Simulation summary

crystal & symmetry & system & functional & average electron effective mass [mₑ] \\
\hline
Li3H(OH)2 & P21/m & - & r2SCAN+D4 & 0.84 \\
Br2ILi & P42/m & - & r2SCAN+D4 & 0.81 \\
ScZnNaTe$_3$ & Cmcm, #63 & - & r2SCAN+rVV10 & 0.70 \\
AuFeSe$_2$ & I$\bar{4}$2d, #122 & - & r2SCAN & 1.31 \\
InRhK$_2$H$_6$ & Fm$\bar{3}$m, #225 & carriers: electrons & HSE06 with spin-orbit coupling where it matters & 0.30 \\
GaNaO$_2$ & I$\bar{4}$2d, #122 & - & r2SCAN & 0.37 \\
Ca2Sn2S3I2 & P-3m1 & - & r2SCAN & 0.45 \\
langasite-type SnGa$_5$La$_3$O$_{14}$ & - & - & r2SCAN & 0.43 \\
NaSi$_2$N$_3$ & Imm2, #44 & - & r2SCAN & 0.62 \\
HfSeS & R3m, #160 & - & r2SCAN & 0.41 \\
ZnCN$_2$ & I$\bar{4}$m2, #119 & - & r2SCAN & 0.67 \\
Bi$_2$IrCoZr$_2$ & P$\bar{4}$m2, #115 & - & r2SCAN+rVV10 & 1.38 \\
ErSeI & Pmmn, #59 & - & r2SCAN & 0.97 \\
TiTl$_4$O$_4$ & I4$_1$/a, #88 & - & r2SCAN & 0.71 \\
cubic antiperovskite Na$_3$HSe & - & - & r2SCAN & 0.35 \\
AlGaLi$_2$O$_4$ & P2/m, #10 & - & r2SCAN & 0.50 \\